Computed values

MgTaGe (P4/nmm, #129) | HSE06 (remark: doubtful: it includes the strain energy of another functional's geometry) | enthalpy of formation -0.3 eV per atom
LaAg2Sn2 (P4/nmm, #129) | PET-OMAD-S (machine-learned potential) | enthalpy of formation -0.5 eV per atom
Ag2MnSbSe4 (Pmn21, #31) | LDA (remark: doubtful: it includes the strain energy of another functional's geometry) | enthalpy of formation 0.0 eV per atom
CsAgCl2 (P4/nmm, #129) | HSE06 | enthalpy of formation -1.4 eV per atom